Simulation summary

compound & symmetry & functional & energy difference ΔE with respect to the Cm phase [meV atom⁻¹] \\
\hline
zinc-blende SiGe & F-43m & PBEsol & -1.22 \\
2H-silicon carbide & P6$_3$mc, No. 186 & PBEsol & -265.1 \\